DFT results

NaLuPd₆O₈ (Pm3̄), dilute-limit Si incorporation by r2SCAN (remark: it replaces Pd; with a chemical potential of -0.17 eV for the replaced atom) -> solution energy relative to the elemental solute -2.64 eV
V₅Se₄ (C2/m), dilute-limit Rh incorporation by r2SCAN (remark: it replaces Se; with a chemical potential of -2.12 eV for the replaced atom) -> solution energy relative to the elemental solute 0.97 eV